1. the aqueous equilibrium [Al(HO2)(H2O)5]²⁺ + HO2⁻ ⇌ [Al(HO2)2(H2O)4]⁺ + H2O, ligand, in any protonation state: peroxide: DLPNO-CCSD(T)/CBS//B3LYP-D4 plus ωB97M-V/SMD solvation with no outer waters (remark: the same calculation in ωB97M-V/SMD missed its lab check; the method's mean absolute error on like measurements is 9.5 log units) base-10 logarithm of the binding constant K at 25 °C 17.1
2. [Ca(H2O)8]²⁺(aq) + NH2OH(aq) ⇌ [Ca(NH2OH)(H2O)7]²⁺(aq) + H2O, ligand, in any protonation state: hydroxylamine: ωB97M-V/SMD//B3LYP-D4 with 12 explicit outer waters (remark: this method missed its lab check; the method's mean absolute error on like measurements is 1.8 log units) base-10 logarithm of the binding constant K at 25 °C 1.4, ΔrG⦵(25 °C) -8.2 kJ/mol
3. the aqueous equilibrium [Fe(CN)3(H2O)3] + CN⁻ ⇌ [Fe(CN)4(H2O)2]⁻ + H2O, ligand, in any protonation state: cyanide: ωB97M-V/SMD//B3LYP-D4 with 12 explicit outer waters (remark: this method missed its lab check; the method's mean absolute error on like measurements is 1.8 log units) base-10 logarithm of the binding constant K at 25 °C 7.7, ΔrG⦵(25 °C) -44.1 kJ/mol
4. aqueous ligand exchange [AuCl(H2O)3]²⁺ + Cl⁻ → [AuCl2(H2O)2]⁺ + H2O: ωB97M-V/SMD//B3LYP-D4 with 12 explicit outer waters plus a DLPNO-CCSD(T) correction found without them (remark: the same calculation in ωB97M-V/SMD missed its lab check; the method's mean absolute error on like measurements is 2.3 log units) base-10 logarithm of the binding constant K at 25 °C 10.1
5. complexation reaction [GaCl3(H2O)] + Cl⁻ ⇌ [GaCl4]⁻ + H2O in aqueous solution: PBE0-D3(BJ)/SMD//B3LYP-D4 with no outer waters (remark: the same calculation in ωB97M-V/SMD missed its lab check; the method's mean absolute error on like measurements is 8.8 log units) base-10 logarithm of the binding constant K at 25 °C 13.2
6. aqueous-phase complex formation step [CdF(H2O)5]⁺ + F⁻ ⇄ [CdF2(H2O)4] + H2O: ωB97M-V/SMD//B3LYP-D4 with no outer waters (remark: this method missed its lab check; the method's mean absolute error on like measurements is 8.1 log units) base-10 logarithm of the binding constant K at 25 °C 9.3, ΔrG⦵(25 °C) -53.1 kJ/mol
7. binding of the C6H4NO2⁻ anion to [Zn(H2O)6]²⁺ yielding [Zn(C6H4NO2)(H2O)4]⁺ + 2 H2O in water, ligand, in any protonation state: picolinate: ωB97M-V/SMD//B3LYP-D4 with 12 explicit outer waters plus a DLPNO-CCSD(T) correction found without them (remark: the same calculation in ωB97M-V/SMD missed its lab check; the method's mean absolute error on like measurements is 2.3 log units) base-10 logarithm of the binding constant K at 25 °C 8.5
8. [Cu(NH2OH)(H2O)5]²⁺(aq) + NH2OH(aq) ⇌ [Cu(NH2OH)2(H2O)4]²⁺(aq) + H2O, ligand, in any protonation state: hydroxylamine: ωB97M-V/SMD//B3LYP-D4 with no outer waters (remark: this method missed its lab check; the method's mean absolute error on like measurements is 8.1 log units) base-10 logarithm of the binding constant K at 25 °C 3.8, ΔrG⦵(25 °C) -21.7 kJ/mol
9. aqueous-phase ligand exchange [Cu(H2O)6]²⁺ + NO2⁻ → [Cu(NO2)(H2O)5]⁺ + H2O, ligand, in any protonation state: nitrite: PBE0-D3(BJ)/SMD//B3LYP-D4 with 12 explicit outer waters (remark: the same calculation in ωB97M-V/SMD missed its lab check; the method's mean absolute error on like measurements is 2.2 log units) base-10 logarithm of the binding constant K at 25 °C 6.2
10. aqueous complexation reaction [In(H2O)6]³⁺ + C5H7O2⁻ = [In(C5H7O2)(H2O)4]²⁺ + 2 H2O, ligand, in any protonation state: acetylacetonate: PBE0-D3(BJ)/SMD//B3LYP-D4 with no outer waters (remark: the same calculation in ωB97M-V/SMD missed its lab check; the method's mean absolute error on like measurements is 8.8 log units; a structure keeps a stray imaginary mode) base-10 logarithm of the binding constant K at 25 °C 20.4
11. [Pd(NH3)3(H2O)]²⁺(aq) + NH3(aq) ⇌ [Pd(NH3)4]²⁺(aq) + H2O: r2SCAN-D4/SMD//B3LYP-D4 with 12 explicit outer waters (remark: the same calculation in ωB97M-V/SMD missed its lab check; the method's mean absolute error on like measurements is 1.9 log units; a structure keeps a stray imaginary mode) base-10 logarithm of the binding constant K at 25 °C 5.4
12. Zn(CH2N5)(H2O)5+ + CH2N5- = Zn(CH2N5)2(H2O)4 + H2O (aqueous), ligand, in any protonation state: 5-aminotetrazolate: r2SCAN-D4/SMD//B3LYP-D4 with 12 explicit outer waters (remark: the same calculation in ωB97M-V/SMD missed its lab check; the method's mean absolute error on like measurements is 1.9 log units) base-10 logarithm of the binding constant K at 25 °C 2.7
13. aqueous equilibrium [Zn(H2O)6]²⁺ + C10H12N2O8⁴⁻ ⇌ [Zn(C10H12N2O8)]²⁻ + 6 H2O, ligand, in any protonation state: ethylenediaminetetraacetate: ωB97M-V/C-PCM//B3LYP-D4 with no outer waters (remark: the same calculation in ωB97M-V/SMD missed its lab check) base-10 logarithm of the binding constant K at 25 °C 57.0
14. ligand substitution reaction [In(NH3)(H2O)5]³⁺ + NH3 → [In(NH3)2(H2O)4]³⁺ + H2O in water: PBE0-D3(BJ)/SMD//B3LYP-D4 with 12 explicit outer waters (remark: the same calculation in ωB97M-V/SMD missed its lab check; the method's mean absolute error on like measurements is 2.2 log units) base-10 logarithm of the binding constant K at 25 °C 2.7
15. binding of the C5H7O2⁻ anion to [Sn(H2O)5]²⁺ yielding [Sn(C5H7O2)(H2O)2]⁺ + 3 H2O in water, ligand, in any protonation state: acetylacetonate: LC-ωPBE-D3(BJ)/SMD//B3LYP-D4 with no outer waters (remark: the same calculation in ωB97M-V/SMD missed its lab check; the method's mean absolute error on like measurements is 8.8 log units) base-10 logarithm of the binding constant K at 25 °C 22.8
16. aqueous-phase ligand exchange [Zn(H2O)6]²⁺ + NO3⁻ → [Zn(NO3)(H2O)5]⁺ + H2O, ligand, in any protonation state: nitrate: r2SCAN-D4/SMD//B3LYP-D4 with no outer waters (remark: the same calculation in ωB97M-V/SMD missed its lab check; the method's mean absolute error on like measurements is 8.8 log units) base-10 logarithm of the binding constant K at 25 °C 0.9
17. the aqueous equilibrium [Cr(NH3)2(H2O)4]³⁺ + NH3 ⇌ [Cr(NH3)3(H2O)3]³⁺ + H2O: ωB97M-V/SMD//B3LYP-D4 with no outer waters (remark: this method missed its lab check; the method's mean absolute error on like measurements is 8.1 log units) base-10 logarithm of the binding constant K at 25 °C 6.8, ΔrG⦵(25 °C) -38.9 kJ/mol
18. reaction of [Au(CH4N2S)(H2O)]⁺ with CH4N2S in water to give [Au(CH4N2S)2]⁺ and H2O, ligand, in any protonation state: thiourea: ωB97M-V/SMD//B3LYP-D4 with 12 explicit outer waters (remark: this method missed its lab check; the method's mean absolute error on like measurements is 1.8 log units; a structure keeps a stray imaginary mode) base-10 logarithm of the binding constant K at 25 °C 10.2, ΔrG⦵(25 °C) -58.0 kJ/mol
19. aqueous ligand exchange [Pd(H2O)4]²⁺ + Cl⁻ → [PdCl(H2O)3]⁺ + H2O: ωB97M-V/SMD//B3LYP-D4 with no outer waters (remark: this method missed its lab check; the method's mean absolute error on like measurements is 8.1 log units) base-10 logarithm of the binding constant K at 25 °C 16.5, ΔrG⦵(25 °C) -94.3 kJ/mol
20. the aqueous equilibrium [Hg(NH3)4]²⁺ + NH3 ⇌ [Hg(NH3)5]²⁺: ωB97M-V/SMD//B3LYP-D4 with 12 explicit outer waters plus a DLPNO-CCSD(T) correction found without them (remark: the same calculation in ωB97M-V/SMD missed its lab check; the method's mean absolute error on like measurements is 2.3 log units) base-10 logarithm of the binding constant K at 25 °C -1.4
21. reaction of [Cu(H2O)4]⁺ with C3H4N2 in water to give [Cu(C3H4N2)(H2O)3]⁺ and H2O, ligand, in any protonation state: pyrazole: ωB97M-V/SMD//B3LYP-D4 with 12 explicit outer waters plus a DLPNO-CCSD(T) correction found without them (remark: the same calculation in ωB97M-V/SMD missed its lab check; the method's mean absolute error on like measurements is 2.3 log units) base-10 logarithm of the binding constant K at 25 °C 8.5
22. Cu(H2O)4+ + CN- = Cu(CN)(H2O)3 + H2O (aqueous), ligand, in any protonation state: cyanide: ωB97M-V/C-PCM//B3LYP-D4 with no outer waters (remark: the same calculation in ωB97M-V/SMD missed its lab check) base-10 logarithm of the binding constant K at 25 °C 16.8
23. binding of the C2H4NO2⁻ anion to [Co(H2O)6]²⁺ yielding [Co(C2H4NO2)(H2O)4]⁺ + 2 H2O in water, ligand, in any protonation state: acetohydroxamate: ωB97M-V/SMD//B3LYP-D4 with no outer waters (remark: this method missed its lab check; the method's mean absolute error on like measurements is 8.1 log units) base-10 logarithm of the binding constant K at 25 °C 16.3, ΔrG⦵(25 °C) -92.8 kJ/mol
24. the aqueous equilibrium [Mn(H2O)6]²⁺ + NH2OH ⇌ [Mn(NH2OH)(H2O)5]²⁺ + H2O, ligand, in any protonation state: hydroxylamine: r2SCAN-D4/SMD//B3LYP-D4 with no outer waters (remark: the same calculation in ωB97M-V/SMD missed its lab check; the method's mean absolute error on like measurements is 8.8 log units) base-10 logarithm of the binding constant K at 25 °C 1.3